DFT results

| Formula | Symmetry | System | Functional | Remark | Zero phonon line (electron capture at charge 0) [eV] | Relaxation energy (electron capture at charge 0) [eV] | Mean phonon energy (electron capture at charge 0) [meV] | Lower bound on the Huang Rhys factor (electron capture at charge 0) | Classical barrier to nonradiative capture (electron capture at charge 0) [eV] | Emission peak if radiative (electron capture at charge 0) [eV] |
|---|---|---|---|---|---|---|---|---|---|---|
| CdSnF6 | R-3, No. 148 | point defect Li_Cd | r2SCAN with HSE06 band edges | further charges may be stable | 3.71 | 2.23 | 38 | 58.9 | 0.24 | 1.48 |